Simulation summary

1. ordered Hf0.25Zr0.5Ti0.25O2 in C222, under biaxial strain of -1% in the (001) plane: PBEsol (remark: doubtful) hole effective mass m_h* harmonically averaged over directions 2.651 m0